r2SCAN predicts that Ba₂Ir₃O₁₀(001) [No. 12] (IrO₂-terminated, with 2 O beneath) has a work function of 6.33 eV.
HSE06 predicts that the B_Si-Oᵢ complex in beta-silicon nitride (remark: B_Si–O_i can rearrange into a lower defect; the host may rearrange around O_i(-2)) has a binding energy (positive if they attract) (Fermi level at mid-gap) of -0.16 eV.
r2SCAN+rVV10 gives C₁₂H₁₀O₂PbS₂(102) [No. 14] (H-terminated, with 2 H beneath) a surface energy of 0.18 J/m2.
r2SCAN+rVV10 with HSE06 band edges gives a Sᵢ center in SnGeS₃ [No. 14] (growth conditions most conducive to defect formation) a formation energy with Fermi level at valence band top (charge +2) of 0.78 eV, a formation energy with Fermi level at valence band top (charge +1) of 1.27 eV, a formation energy with Fermi level at valence band top (charge 0) of 1.42 eV and a formation energy with Fermi level at valence band top (charge -2) of 3.12 eV.